[HSE06] diamond cubic Si in Fd-3m, Al on Si's site next to In on Si's site, charge -1, spin 1/2, about C3v symmetry, nucleus: Si with 4 Si at 2.35 to 2.36 Å, 3.68 Å from the atom with the most spin, mean of 3 alike: net spin on the atom (in its Voronoi cell) = 0.027 electrons, net s spin on the atom (in its PAW sphere) = 0.002 electrons, net p spin on the atom (in its PAW sphere) = 0.010 electrons, net d spin on the atom (in its PAW sphere) = 0.001 electrons
[PBEsol on HSE06 geometries] baddeleyite-type hafnium oxide, Mo atom occupying a Hf lattice site, charge 0, spin 1, about C1 symmetry, nucleus: Mo with 7 O at 2.01 to 2.19 Å, part of the defect and with the most spin: net spin on the atom (in its Voronoi cell) = 1.520 electrons
[r2SCAN on HSE06 geometries] α-quartz silica, Sn atom occupying a Si lattice site, charge -1, spin 1/2, about C1 symmetry, nucleus: Sn with 4 O at 1.98 to 2.07 Å, part of the defect and with the most spin (remark: a lower, rearranged state exists): net spin on the atom (in its Voronoi cell) = 0.437 electrons
[PBEsol on HSE06 geometries] 4H-silicon carbide in No. 186, F atom occupying a C lattice site, 4H polytype, charge +2, spin 1/2, on the quasi-cubic site of C, about Cs symmetry, nucleus: Si with 3 C at 1.82 to 1.85 Å and 1 F at 1.87 Å, 3.52 Å from the atom with the most spin (remark: this charge is never the stable one): net spin on the atom (in its Voronoi cell) = 0.043 electrons